Compound	System	Theory	Remark	Result
dissociation of adsorbed CN into C and N adatoms on Mo(110) with 10.7 preadsorbed O atoms per nm²	1.12 nm² cell	harmonic transition-state theory on RPBE//rev-vdW-DF2	the layer has a lower arrangement that the search missed; the barrier may be far too high, as the path may not begin at the reactant's lowest pose; the surface itself rearranges; the layer rearranges into a higher form than its reference, and a lower one may exist	log10 of the forward rate constant in s⁻¹ (200 °C) -5.2; log10 of the forward rate constant in s⁻¹ (300 °C) -2.0; log10 of the forward rate constant in s⁻¹ (400 °C) 0.2
CCHO(a) → CCO(a) + H(a) on the Ru(10-15) facet	-	harmonic transition-state theory on rev-vdW-DF2	this method missed its lab check on barriers	log10 of the forward rate constant in s⁻¹ (200 °C) 6.3; log10 of the forward rate constant in s⁻¹ (300 °C) 7.6; log10 of the forward rate constant in s⁻¹ (400 °C) 8.4; log10 of the backward rate constant in s⁻¹ (300 °C, per site at unit coverages) 6.7